Simulation summary

(110)-oriented CrRh₄ surface (#87), 8.4 Å thick film
functional: BLYP
work function φ: 4.06 eV

Mg4RhCu (I422), (100) surface, 12.6 Å film
functional: rMS-RPBEl
work function φ: 3.33 eV